First-principles data

We ran SevenNet-0 (machine-learned potential) on MgCu2Se2 [No. 164] and found that its isotropic shear modulus μ (Hill approximation) is 24.52 GPa, its VRH Young's modulus is 65.44 GPa, its C11 is 93.58 GPa, its C12 is 54.96 GPa, its C13 is 44.70 GPa and its C33 is 118.0 GPa.
When Pb5SSeTe3 [No. 160] is calculated with r²SCANh, the calculated band gap E_g is 1.31 eV.
When SbAsN6 [No. 146] ([11-20] axis strained uniaxially by +0.5%) is calculated with r²SCAN (remark: doubtful), the low-frequency dielectric constant is 13.2.
We ran LDA on AgMnInS3 [P1] (+2% biaxial strain in the (001) plane) and found that its highest spin magnetic moment among all atomic sites is 3.889 μB.